First-principles data

With DFT-PBEsol, we obtain for the band of the symmetric C-O stretch of O bonded to C and Hf (mixed with the C-C stretch of C bonded to C and two O; one mode per cell) at the reacting site after the step OH* + CF3COOH → O2CCF3* + H2O on OH-covered monoclinic HfO$_{2}$(-111) (2.3 terminal OH nm⁻², 2.3 bridging OH nm⁻²) (1.3 nm² cell) (remark: not checked against measurements; the product may have lower forms) an out-of-plane IR intensity per cell of 37 km/mol.
With RPBE//rev-vdW-DF2, we obtain for the reaction RhF6* + H* → RhF5* + HF* on Si-terminated MnP-type RhSi(011) (axes b < a < c) precovered with 12.6 H per nm² (1.58 nm² cell) (remark: the layer rearranges into a higher form than its reference, and a lower one may exist; only an estimate, as no saddle converged; the clean surface's value is doubtful) a change in apparent activation energy relative to the clean surface, both measured from the gas phase of 1.58 eV.
With r2SCAN ΔSCF on r2SCAN+rVV10 geometries, we obtain for a surface Mo atom (bonded to 10 Mo, and to I of the adsorbate; level with the adsorbate-free surface's top heavy atom; one of 8 alike) beside reacted TiI4 (split into I3Ti (on Mo) and I (on Mo)) on clean (110) surface of molybdenum (coverage 0.89 per nm²) (remark: its lab check passed, but had no case like this; other products may be lower) a Mo 3d5/2 BE (vs. E$_{F}$, one-point calibration to experiment) of 227.69 eV, a Mo 3d5/2 chemical shift referenced to the substrate's own Mo 3d5/2 line of -0.21 eV, a Mo 3d5/2 CLS in the initial-state approximation, relative to the substrate peak of -0.09 eV and a relaxation contribution to the Mo 3d5/2 chemical shift with respect to the substrate peak of -0.12 eV.
Calculations on zinc-blende SiC (3C, F-43m) containing 7.6×10²⁰ Be atoms/cm³ in place of 1.56% of the Si atoms (periodic array of neutral dopants, at the undoped r2SCAN lattice, site symmetry 3m, no spin-orbit coupling) with LAK on r2SCAN geometries (remark: not checked against measurements; another form is close in energy, and other methods may prefer it) yield a ΔE on doping, lowest split VBM level (minority spin) of -0.261 eV, a spectral weight of the lowest sublevel of the split VB edge for minority spin of 15 %, a shift of the second-lowest minority-spin VBM-derived level upon doping of -0.077 eV, a minority-spin spectral weight of the second-lowest VBM sublevel of 28 %, a change in energy on doping of the third-lowest level of the split valence band edge, minority spin of 0.152 eV and a percentage spectral weight of the third-lowest split VBM level, minority spin of 51 %.
Calculations on a S vacancy defect in cubic ZnS (net spin 0 μB at charge 0 and 1 μB at charge -1) with hybrid DFT (HSE06) (remark: such energies were too low in their lab check) yield a vertical photoionization energy for electron emission from charge state -1 of 1.06 eV and a photon energy of vertical emission on hole capture at charge -1, if radiative of 2.31 eV.
With transition-state theory on ωB97M-V//r2SCAN+rVV10, we obtain for the reaction NH3(g) + CH3* → NH2* + CH4(g) (exchange with a surface group; the molecule's H atom bonds to the surface group's C atom, and the rest of the molecule stays on the surface) at a surface Ga atom on otherwise H-covered GaN(0001), strained by −1.5% in its plane (H on three top atoms in four, a neighbouring Ga bears H, 1.02 nm² cell) (remark: not checked against measurements) a base-10 logarithm of the per-site rate (s⁻¹, per free site) of barrier crossing from the gas at 1 Torr and 700 °C of 3.4, a base-10 logarithm of the per-site rate (s⁻¹, per free site) of barrier crossing from the gas at 1 Torr and 900 °C of 3.2, a base-10 logarithm of the per-site rate (s⁻¹, per free site) of barrier crossing from the gas at 1 Torr and 1100 °C of 3.0, a log10 k (s⁻¹) for barrier crossing from the adsorbed state, 700 °C of 5.0, a log10 k (s⁻¹) for barrier crossing from the adsorbed state, 900 °C of 6.4 and a log10 k (s⁻¹) for barrier crossing from the adsorbed state, 1100 °C of 7.4.
Calculations on the band of the Si-O stretch of O bonded to Hf and Si (mixed with the Hf-O stretch of O bonded to Hf and Si; one mode per cell) at the reacting site before the step O-HfBr3* + NH3 → O-HfBr2(NH2)* + HBr (earlier: HfBr4 binds at O-H and loses Br as HBr) on α-cristobalite SiO2(101) with 4.9 single silanols per nm² (1.6 nm² cell) with rev-vdW-DF2 (remark: not checked against measurements) yield an out-of-plane IR intensity per cell of 380 km/mol.
With HSE06 (relaxed in HSE06), we obtain for interstitial Cl in amorphous Ga-Zn-O with an Ga/Zn atomic ratio of 2/1 (at a site where it rests at charge -1 as a chloride ion, with Cl bonded to Zn at 2.28 Å, Zn at 2.71 Å, Zn at 2.82 Å, Fermi level at the conduction band minimum, against ½Cl2) (remark: a learned potential made the glass; not checked against measurements; one site in one model) a formation energy of the defect in the -1 charge state of -1.38 eV.
With DD-PBE0 on HSE06 geometries, we obtain for B on Al's site next to S on N's site in wurtzite AlN [P63mc] (charge 0, spin 1/2, about Cs symmetry, nucleus: Al with 4 N at 1.87 to 1.93 Å, 3.09 Å from the atom with the most spin, mean of 2 alike) (remark: this charge is never the stable one) a Voronoi atomic spin population ρ of 0.013 electrons.
Calculations on atomic H adsorbed on Si-terminated Mo3Si(110) precovered with 17.7 H per nm² (1.35 nm² cell) with rev-vdW-DF2 (remark: the layer rearranges into a higher form than its reference, and a lower one may exist; an adsorbed state may be short-lived; the search may have missed a lower arrangement of the layer) yield a d(H_ads–Si_surf), shortest of 1.49 Å.
With LAK on r2SCAN geometries, we obtain for an In atom (bonded to 6 O; 3.13 Å from the defect) at an O vacancy holding two H (charge 0; as two H on metals; the missing O was bonded to 1 In and 2 Ga; nearest metals Ga at 2.1 Å, In at 2.1 Å, Ga at 2.4 Å, Ga at 3.2 Å and In at 3.7 Å) in amorphous indium gallium zinc oxide with an atomic ratio of In:Ga:Zn = 3:2:1 (remark: such values missed their lab check, which had only other elements; a learned potential made the glass; the sign means little, as η is near 1) a QCC C_Q for In-115 of 178 MHz.
With harmonic transition-state theory on optB88-vdW//rev-vdW-DF2, we obtain for the reaction CH3CH(CH3)OH* → CH3CH(CH2)OH* + H* on Ir(111) precovered with 2.9 PF3 per nm² (1.03 nm² cell) (remark: the same calculation in rev-vdW-DF2 missed its lab check on clean surfaces' barriers; any barrier to entering the layer is left out; may be too fast, as any rise to the separated fragments isn't counted) a log10 of the reactive sticking coefficient at 300 °C, neglecting site blocking by the layer of -2.3.
With DFT (r2SCAN), we obtain for a Zn atom (bonded to 6 O; 3.68 Å from the defect) at an O vacancy (charge 0; the missing O was bonded to 1 In, 1 Ga and 2 Zn; nearest metals Ga at 1.4 Å, Zn at 1.6 Å, Zn at 1.7 Å, In at 2.7 Å and Zn at 3.3 Å) in amorphous indium gallium zinc oxide with an atomic ratio of In:Ga:Zn = 5:1:6 (remark: not checked against measurements; a learned potential made the glass; with the core hole its sign may differ) a ΔE$_{B}$(Zn 1s, initial state) with respect to the pristine-film Zn average of 0.30 eV and a Zn 1s binding energy shift without final-state effects, relative to the same atom in the absence of the defect of -0.01 eV.
Calculations on decomposition of adsorbed Ru(CO)$_{5}$ to adsorbed Ru(CO)$_{4}$ and adsorbed CO on the Ru(0001) surface with rev-vdW-DF2 (remark: this method puts whole depositions too far uphill; a ligand is bound by another atom than usual) yield a reaction energy with each species adsorbed separately of -0.22 eV.
Calculations on a surface C atom (bonded to 3 C, and to Hf of the adsorbate; 0.1 Å above the adsorbate-free surface's top heavy atom) beside the adsorbed product of the step C-H* + HfCl4 → C-HfCl3* + HCl on diamond(111), with one H on each top C atom (coverage 1.14 per nm²) with PBEsol ΔSCF on r2SCAN+rVV10 geometries (remark: its lab check passed, but had no case like this; the product may have lower forms) yield a C 1s BE (vs. E$_{vac}$ of the adsorbate-free surface, one-point calibration to experiment) of 287.61 eV and a C 1s chemical shift referenced to the substrate's own C 1s line of -0.77 eV.
With DFT-PBEsol, we obtain for the solute Mo on the (111) surface of Rh [Fm-3m, cubic] (unreconstructed, with the B step (close-packed, with a triangular microfacet), on the vicinal (332) surface with terraces 12.3 Å wide, one Mo per 8.0 Å of step, with Mo attached to the step as an adatom) a Δz above the unrelaxed step-edge atoms of -0.23 Å, a lateral offset from the unrelaxed step edge toward the lower terrace of 2.14 Å and a shortest Mo-Rh interatomic distance of 2.44 Å.
Calculations on O-vacancy defect near the interface of an amorphous La$_{2}$O$_{3}$ film on amorphous SiO$_{2}$ (1.5 Å into the amorphous La2O3 from interface 2, at a site bonded to 4 La, Fermi level at the VBM of amorphous La2O3, against O2 molecules) with hybrid DFT (HSE06) (remark: one site in one model; the defect moves or rebonds away from this site; not converged with the cell's size; not checked against measurements) yield a formation energy, charge state -1 of 10.06 eV.
Calculations on an O atom (bonded to 2 Ga and 1 Zn; 2.86 Å from the defect) at an O vacancy (charge +2; the missing O was bonded to 2 In and 1 Ga; nearest metals Ga at 2.1 Å, In at 2.3 Å, In at 3.2 Å, In at 3.2 Å and Zn at 4.0 Å) in low-density a-InGaZnO$_{4}$ (ρ = 4.75 g/cm³) with DFT (r2SCAN) (remark: such values missed their lab check; a learned potential made the glass; includes a lasting rearrangement of the glass) yield a ¹⁷O quadrupolar coupling constant C_Q of 5.11 MHz and an asymmetry η$_{Q}$ of the quadrupole coupling tensor of 0.28.
With LAK on r2SCAN geometries, we obtain for an O atom (bonded to 1 In and 3 Zn at 1.94 to 2.24 Å) in amorphous InZnO_x (In/Zn = 1/2) (defect-free, quenched sample 5) (remark: such values missed their lab check; a learned potential made the glass) a ¹⁷O quadrupolar coupling constant C_Q of -1.38 MHz.
With RPBE on r2SCAN geometries, we obtain for dissolved La in HfC [Fm-3m, cubic] (rich limits set by the pure elements or spontaneous vacancies, ignoring other compounds) (remark: the same calculation in r2SCAN missed its lab check; this route is in doubt) an equilibrium activation energy for diffusion by the Hf vacancy mechanism, relative to its most stable site (Hf-rich limit) of 9.74 eV and a Q (V_Hf mechanism, equilibrium, C-rich, from the most stable site) of 8.62 eV.
With r2SCAN on HSE06 geometries, we obtain for the Si-vacancy pair ($\mathrm{Si_{La}}$–$\mathrm{v_{La}}$) in A-type La$_{2}$O$_{3}$ (charge -1, spin 1/2, about C1 symmetry, nucleus: O with 1 O at 2.40 Å and 4 La at 2.40 to 2.51 Å, 2.4 Å from the atom with the most spin) (remark: this charge is never the stable one; in a test radical the isotropic part was over 25% off the all-electron value) an isotropic part of the ¹⁷O hyperfine tensor of -55.1 MHz and an anisotropic ¹⁷O hyperfine coupling constant b (A∥ = a + 2b) of -43.3 MHz.
Calculations on interstitial O near the interface of amorphous Hf0.5Zr0.5O2 on amorphous SiO2 (1.2 Å into the amorphous Hf0.5Zr0.5O2 from interface 1, bonded to 3 Zr at charge +1, bonded to 3 Zr at charge -2) with DFT (r2SCAN) (remark: one site in one model; includes a wider rearrangement of the stack; the defect moves or rebonds away from this site; not converged with the cell's size; the same calculation in HSE06 missed its lab check) yield an effective Hubbard correlation energy U of the defect at charge -1 of -0.16 eV.
With HSE06 on r2SCAN geometries, we obtain for Cu on Si's site at the threading edge (a-type) dislocation in SiC [P6$_{3}$mc, hexagonal] (4H polytype, Burgers vector 1/3⟨11-20⟩, line along [0001], glide plane (1-100), lowest core structure found, one defect per 10.1 Å of line) (remark: not checked against measurements) a stable q (core site, E$_{F}$ − E$_{V}$ = E$_{g}$/2) of -1 e, an equilibrium charge state q in the bulk for E$_{F}$ = E$_{VBM}$ + E$_{g}$/2 of -1 e, a charge transition level ε(0/-1) at the dislocation core, relative to the bulk VBM of 1.18 eV, a Fermi level above the bulk VBM at which the defect in the bulk changes between charge states +1 and 0 of 0.06 eV, a Fermi level above the bulk VBM at which the defect in the bulk changes between charge states 0 and -1 of 1.26 eV and a Fermi level above the bulk VBM at which the defect in the bulk changes between charge states -1 and -2 of 1.86 eV.
Calculations on an O atom (neighbours In at 2.15 Å (which has 6 O), In at 2.16 Å (5 O), In at 2.19 Å (5 O), In at 2.33 Å (4 O); 2.47 Å from the defect) at an O vacancy holding two H (charge 0; as two H on metals; the missing O was bonded to 4 In; nearest metals In at 2.0 Å, In at 2.2 Å, In at 2.3 Å, In at 2.4 Å and In at 3.3 Å) in amorphous In2O3 with LAK on r2SCAN geometries (remark: such values missed their lab check; a learned potential made the glass) yield a ¹⁷O quadrupolar coupling constant C_Q of 2.38 MHz and an asymmetry η$_{Q}$ of the quadrupole coupling tensor of 0.37.
With transition-state theory with Eckart tunneling on ωB97M-V//ωB97X-D3(BJ) (ωB97X-V for some structures), we obtain for WF$_{6}$ + CH$_{3}$C(O)OH → W(CH$_{3}$C(O)O)F$_{5}$ + HF (protonolysis, gas phase) (remark: this method missed its lab check on rates) a log10 P$_{rxn}$ (per collision, T = 100 °C, high-pressure limit) of -12.2, a log10 P$_{rxn}$ (per collision, T = 200 °C, high-pressure limit) of -10.7, a log10 P$_{rxn}$ (per collision, T = 300 °C, high-pressure limit) of -9.7 and a log10 P$_{rxn}$ (per collision, T = 400 °C, high-pressure limit) of -9.0.
Calculations on a C atom (bonded to H, O and 2 C; one of 4 alike) of intact adsorbed Ti(OiPr)4 on clean, distorted cubic TaN(100) surface (coverage 0.65 per nm²) with r2SCAN ΔSCF on r2SCAN+rVV10 geometries (remark: not checked against measurements; the thin slab distorts; the surface is metastable, as it has a lower form; the slab is probably too thin, so it may be 0.4 eV off) yield an initial-state part of the C 1s shift (relative to C bonded to H, O and 2 C in gaseous Ti(OiPr)4, after adding the adsorbate-free surface's work function) of 0.76 eV.
With hybrid DFT (HSE06), we obtain for the P-P pair ($\mathrm{P_{In}}$–$\mathrm{P_{In}}$) in zinc-blende InP [F-43m, cubic] (in its lowest form at each charge) a CTL (0/-2) referenced to the valence band edge, cell volume changed hydrostatically by -1.5% of 1.336 eV, a CTL (0/-2) referenced to the valence band edge, cell volume changed hydrostatically by +1.5% of 1.249 eV, a charge transition level ε(0/-2) relative to the VBM at -2% biaxial strain in the (001) plane, most favorable defect orientation of 1.189 eV, a charge transition level ε(0/-2) relative to the VBM at +2% biaxial strain in the (001) plane, most favorable defect orientation of 1.110 eV, a defect level E(0/-2) − E$_{v}$ in the most stable orientation, uniaxially stressed along [110] to -1% strain of 1.247 eV and a defect level E(0/-2) − E$_{v}$ in the most stable orientation, uniaxially stressed along [110] to +1% strain of 1.266 eV.
Calculations on an O atom (bonded to 1 In and 3 Zn at 1.92 to 2.08 Å) in amorphous InZnO_x (In/Zn = 1/5) (defect-free, quenched sample 5) with r2SCAN with semicore states (remark: such values missed their lab check; a learned potential made the glass) yield a ¹⁷O quadrupolar coupling constant C_Q of 1.54 MHz.
Calculations on an O atom (bonded to 2 In and 2 Zn; 2.92 Å from the defect) at interstitial H (charge -1; as H on metal; nearest metals In at 1.8 Å, In at 1.9 Å, Zn at 2.8 Å, Ga at 2.9 Å and Zn at 3.2 Å) in amorphous indium gallium zinc oxide with an atomic ratio of In:Ga:Zn = 5:1:3 with DFT (r2SCAN) (remark: such values missed their lab check; a learned potential made the glass; usually not the lowest form at this charge; the sign means little, as η is near 1) yield a ¹⁷O quadrupolar coupling constant C_Q of 2.37 MHz and an asymmetry η$_{Q}$ of the quadrupole coupling tensor of 0.95.
With r2SCAN+rVV10, we obtain for an SnS-type monolayer of PbGeSe2 (Ge and Se above, Pb and Se below) (relaxed from a polar start) (remark: not checked against measurements; another form is lower than the polar one) an a$_{armchair}$ of 4.494 Å, a lattice parameter (zigzag) of 4.088 Å, a geometric thickness (between the outermost planes of atomic centers) of 2.75 Å, a polar metal displacement (armchair direction) of 0.379 Å, an in-plane component of the 2D polarization of 304 pC/m and an out-of-plane electrostatic potential difference Δφ, vacuum above minus below of -1.106 V.
Calculations on interstitial O near the interface of Si4O5N2 on Si(001) (0.5 Å into the amorphous Si4O5N2 from interface 1, bonded to 2 Si at charge 0) with HISS (remark: one site in one model; shallow levels aren't counted; the defect moves or rebonds away from this site) yield a single stable charge state over the full range of E$_{F}$ in the Si gap of 0.00 e.
With HISS, we obtain for an O vacancy with added N near the interface of orthorhombic Hf$_{0.5}$Zr$_{0.5}$O$_{2}$(100) on amorphous Al$_{2}$O$_{3}$ (0.7 Å into the amorphous Al2O3 from interface 1) (remark: one site in one model; the defect moves or rebonds away from this site; includes a wider rearrangement of the stack; the same calculation in HSE06 missed its lab check) a (+2/+1) charge transition level above the VBM of orthorhombic Hf$_{0.5}$Zr$_{0.5}$O$_{2}$ of 2.51 eV and a (+1/-1) charge transition level above the VBM of orthorhombic Hf$_{0.5}$Zr$_{0.5}$O$_{2}$ of 3.31 eV.